Computed values

r²SCAN+rVV10//rev-vdW-DF2 predicts that BF2(ads) → BF(ads) + F(ads) on the Rh(100) surface (remark: not checked against measurements) has a surface reaction energy ΔE, each adsorbate in its own cell of 0.00 eV.